Calculated properties

compound	system	theory	remark	minimum Pd–Pd bond length [Å]	length of the longest palladium–palladium bond [Å]	Pd–In bond length to the adsorbate [Å]
adsorbate-free Pd(111)	surface Pd atom (bonded to 9 Pd, and to In of the adsorbate; level with the adsorbate-free surface's top heavy atom; one of 3 alike) beside reacted InMe3 (split into CH3In (on Pd) and 2 × CH3 (on Pd)), coverage 0.95 × 10¹⁴ cm⁻²	r2SCAN+rVV10	other products may be lower	2.73	2.81	2.63